First-principles data

According to r²SCAN, interstitial Zn in diamond cubic Si [Fd-3m] (in the lowest form on its migration path) (remark: this method missed its lab check) has a ΔV_rel (q = +2, EF = EV) of 10.6 Å3 and a ΔV_rel (q = +2, EF = EC) of 4.9 Å3. According to r2SCAN with HSE06 band edges, C at the Hf position (C_Hf) in ferroelectric orthorhombic HfO2 (remark: a further charge may be stable) has a lowest thermodynamically stable charge state of -4 e. At the transition-state theory on RPBE-D3(0) on r2SCAN+rVV10 geometries level, a single HCl molecule interacting with a perfect freestanding hexagonal SiO2 bilayer (remark: not checked against measurements; rough, by a factor of ten or more; no tunnelling) shows a log10 of the number of permeation-barrier crossings per pore per second from feed gas at 1 bar and 25 °C of -24.8 and a log10 of the number of permeation-barrier crossings per pore per second from feed gas at 1 bar and 400 °C of -8.2. According to r2SCAN ΔSCF, a Zn atom (with a share of the trapped electrons; neighbours O at 1.92, 1.97 and 2.01 Å; nearest metal In at 2.70 Å; 4.62 Å from the defect) at interstitial H (charge -1; as a hydroxyl; nearest metals In at 2.5 Å, In at 2.7 Å, Ga at 2.9 Å, In at 3.0 Å and Ga at 3.0 Å) in low-density amorphous InGaZnO4 (5.53 g/cm³) (remark: not checked against measurements; a learned potential made the glass; it may ionize in a larger cell; metals trap two of the electrons, and in HSE06 such forms are almost never as stable as charge +1; without the cell's charged background, about 0.2 eV higher per unit of positive charge) has a ΔEB(Zn 2p) with respect to the pristine-film Zn average of -0.39 eV. According to harmonic transition-state theory on rev-vdW-DF2, MoF6* → MoF5* + F* on Mo(110) precovered with 7.1 F/nm² (in-plane cell area 1.12 nm²) (remark: this method missed its lab check on clean surfaces' barriers; the layer rearranges into a higher form than its reference, and a lower one may exist; it may split as it lands; no saddle, as the path falls straight to the products; further bonds break past the saddle) has a log10 of the backward rate constant in site⁻¹ s⁻¹ at 300 °C and unit coverages of -1.8. At the optB88-vdW//r2SCAN+rVV10 level, the reaction Ru(EtCp)2 → C14H17Ru* + H* (by C-H scission; Ru(EtCp)2 = bis(ethylcyclopentadienyl)ruthenium) at a full inhibitor layer of butylamine (bound by BuNH2 → C4H10N* + ½ H2; 2.5 per nm²) on bare (0001) face of ruthenium (A = 1.57 nm² per cell) (remark: not checked against measurements) shows a reaction energy before product desorption, relative to the separated reactants of -0.50 eV. According to GGA-PBEsol, perovskite-phase CaTiO3 with 1 magnesium substituted for titanium and 1 oxygen vacancy for every 8 formula units (most stable configuration found, fully relaxed, P1 symmetry, pseudocubic a ≤ b ≤ c, clamped single-domain values at 0 K) (remark: the same calculation in r2SCAN+rVV10 missed its lab check; the cell is polar, so this may be a frozen ferroelectric's response; r2SCAN+rVV10 overestimates undoped CaTiO3's permittivity) has a mean static relative permittivity of 142, a static dielectric tensor component εaa of 120, an εb(0) of 155 and a static εr along c of 152. According to HSE06 ΔSCF on r2SCAN geometries, an In atom (neighbours O at 2.14, 2.18, 2.18, 2.24 and 2.36 Å; H at 1.89 Å; nearest metal Zn at 3.14 Å; 1.89 Å from the defect) at interstitial H (charge -1; as H on metal; nearest metals In at 1.9 Å, Zn at 2.0 Å, In at 2.0 Å, Ga at 3.2 Å and In at 3.5 Å) in amorphous In-Ga-Zn oxide (In:Ga:Zn = 4:1:1) (remark: not checked against measurements; a learned potential made the glass; usually not the lowest form at this charge; without the cell's charged background, about 0.2 eV higher per unit of positive charge) has a ΔEB(In 3d) with respect to the pristine-film In average of -0.18 eV. According to rev-vdW-DF2, the reaction Al(MeCp)Cl* → Al(MeCp)* + Cl* on Al/Sc-terminated Al3Sc(111) (remark: this method missed its lab check) has an activation energy (Ea) relative to the adsorbed reactant state of 0.06 eV. According to B3LYP-D4/C-PCM, the intermediate in the aqueous cleavage of the Ge-O bond of GeH(GeH3)2-OH (a cluster model of germanium) by HF with H3O⁺ (3 further explicit waters, etchant at 1 mol/L, its parts already together, associative path; at this point: adduct) has a distance between the central Ge and the leaving O of 2.526 angstrom, a Ge–F distance to the incoming group of 1.906 angstrom and a new bond–leaving group bond angle of 174 degrees.